r2SCAN+rVV10 run on clean Si(001)-2×1, strained by −1.5% in its plane, neutral As atom on Si's site, 2.29 nm² cell (remark: a carrier lies partly on the slab's underside) finished: mean length of the As atom's bonds to the host (in the sixth atomic layer) = 2.40 Å, mean length of the As atom's bonds to the host (in the ninth atomic layer) = 2.40 Å